Computed values

crystal  symmetry  functional  remark  energy of mixing from AuBiOS and AuBiOSe in the Cmme structure [meV/atom]
Au4Bi4O4SeS3  Imm2  BLYP  doubtful: it includes the strain energy of another functional's geometry  1.899